DD-RSH-CAM run on monoclinic B4C in #8, P_i defect (remark: this charge state isn't settled) finished: r_min(P–C), charge state q = +3 = 1.65 Å, r_min(P–C), charge state q = +2 = 1.82 Å, r_min(P–B), charge state q = 0 = 1.83 Å, r_min(P–B), charge state q = -1 = 1.82 Å, r_min(P–B), charge state q = -3 = 1.80 Å